Calculated properties

Crystal, Space group, Functional, Result
KNb12C8Se8, P3m1, DFT-r2SCAN, volume 18.2 Å³ per atom
Sc₂AgGa, Fm3̄m, DFT-r2SCAN, shear modulus 46 GPa; Young's modulus 117 GPa